Simulation summary

HSE06 hybrid DFT predicts that the Ta-H pair (Ta<sub>Hf</sub>–H<sub>i</sub>) in orthorhombic hafnium oxide (HfO<sub>2</sub>) (Pca2<sub>1</sub>) (charge -3, spin 1/2, about C1 symmetry, nucleus: O with 3 Hf at 2.04 to 2.61 Å and 1 Ta at 2.11 Å, 2.11 Å from the atom with the most spin) (remark: the electron may be partly the host's own; the sign means little, as η is near 1) has an electric quadrupole interaction constant eQV_zz/h of O-17 of 1.70 MHz and a η<sub>Q</sub> of 0.94.